According to r2SCAN meta-GGA, Zr$_5$MoN$_6$ [C2/m, #12] has an optical reflectivity R at 450 nm of 67 %, an optical reflectivity R at 550 nm of 72 %, an optical reflectivity R at 633 nm of 73 % and an optical reflectivity R at 650 nm of 74 %. According to r2SCAN+rVV10, Ag$_2$AuGeTe$_4$ [I$\bar{4}$2m, #121] has an optical reflectivity R at 450 nm of 29 %, an optical reflectivity R at 550 nm of 22 %, an optical reflectivity R at 633 nm of 26 % and an optical reflectivity R at 650 nm of 28 %. According to r2SCAN meta-GGA, Nb$_2$CAs MAX phase has an optical reflectivity R at 450 nm of 46 %, an optical reflectivity R at 550 nm of 52 %, an optical reflectivity R at 633 nm of 56 % and an optical reflectivity R at 650 nm of 56 %. According to r2SCAN meta-GGA, SrMg$_2$Zn$_9$ [R$\bar{3}$m, #166] has an optical reflectivity R at 450 nm of 75 %, an optical reflectivity R at 550 nm of 73 %, an optical reflectivity R at 633 nm of 70 % and an optical reflectivity R at 650 nm of 69 %.